First-principles data

compound	space group	system	theory	remark	average electron effective mass [mₑ]	experimental value
LiBiZr2O6	P4/mmm	-	mBJ	-	0.64	-
HfGeO4	P-4m2, tetragonal	-	PBE	-	0.24	-
ordered Ga0.4Al0.6Sb	I-4m2, tetragonal	under 6 GPa	PBE+D3	-	0.27	-
Ti3Pt2NiGe3	I-4m2	-	PBE	doubtful	2.93	-
MnCl2	-	nanosheet, in the unit cell of MgCl2	PBEsol	-	1.30	-
RbY2CuS4	Cmcm	-	PBEsol	-	0.70	-
cubic AlSb	-	-	PBE+D3(BJ)	doubtful: the k-points may have missed a band edge, or a crossing of bands	0.34	electron mass 0.39 m_e (zincblende, X minimum)
TaVO5	P2_1/m, monoclinic	uniaxial [100] strain of -3%	r2SCAN	doubtful	3.57	-
BaSrSnTiO6	Pmmm	+1.5% uniaxial strain along [001], other dimensions held	PBEsol	-	0.39	-
ordered SrHf0.5Zr0.5O3	Pmm2, orthorhombic	under 3 GPa	r2SCAN	doubtful: this method may have relaxed the cell to another structure than the given one	0.51	-
YAl2BN4	P3m1, trigonal	-	revTPSS	-	0.34	-
SnCl4	P2/c, monoclinic	-	PBE+D3(BJ)	-	0.75	-
ordered In0.25Sc0.25Al0.5N	P3m1, trigonal	+1% equibiaxial strain in (10-10)	PBE	-	0.26	-
ordered Ga0.8Al0.2As	I-4, tetragonal	-	PBEsol	-	0.04	-
ordered Al0.25In0.5Ga0.25N	Cm, monoclinic	sheared by +0.75% between the [010] and [100] axes	PBE	-	0.10	-
InGa3Se3S	P3m1	+2% biaxial strain in the (0001) plane	LDA	doubtful: the gap is so narrow that the bands may be inverted	0.10	-